Simulation summary

Q: What does r²SCAN give for an O atom (bonded to 2 In and 1 Zn; 3.27 Å from the defect) at an O vacancy holding one H (charge -1; as H on metal; the missing O was bonded to 2 Ga and 1 Zn; nearest metals Ga at 1.8 Å, Ga at 1.9 Å, Zn at 2.4 Å, Zn at 3.1 Å and Zn at 3.3 Å) in amorphous InGaZnO₄ with a low mass density of 5.24 g cm⁻³ (remark: such values missed their lab check; a learned potential made the glass; metals trap two of the electrons, and in HSE06 such forms are almost never as stable as charge +1)?
A: The C_Q (e²qQ/h) of ¹⁷O is 4.03 MHz and the quadrupole asymmetry parameter η is 0.45.